Task: estimate the transition-state theory on rev-vdW-DF2//r²SCAN+rVV10 (no better than guessing on published processes) result for the initial uptake of bis(tert-butylimido)bis(dimethylamido)molybdenum after the inhibitor 3-hexyne (100 Pa; a full layer wherever it stays) on bare Mo(110) against amorphous Si₃N₄ having 4.3 NH₂ and 4.3 NH sites per nm² (precursor at 10 Pa) (remark: this method missed its lab check on sticking probabilities; first steps on ideal surfaces, not a film's selectivity; one patch of a glass that a learned potential made; the slab has a lower form; this approach missed its lab check on selectivity; uptake on Mo(110) is rough).
Answer: log10 of the uptake rate ratio of Mo(110) to Si₃N₄ at 150 °C -43.5, log10 of the uptake rate ratio of Mo(110) to Si₃N₄ at 250 °C -35.6 and log10 of the uptake rate ratio of Mo(110) to Si₃N₄ at 350 °C -30.3